Q: What does optB86b-vdW on r2SCAN geometries give for dissolved Ti in Ni2Si [Pnma] (rich limits set by the pure elements or spontaneous vacancies, ignoring other compounds) (remark: the same calculation in r2SCAN missed its lab check)?
A: The equilibrium activation energy of diffusion by Ni vacancies, from its most stable site (Ni-rich) is 3.93 eV and the equilibrium activation energy of diffusion by Ni vacancies, from its most stable site (Si-rich) is 1.76 eV.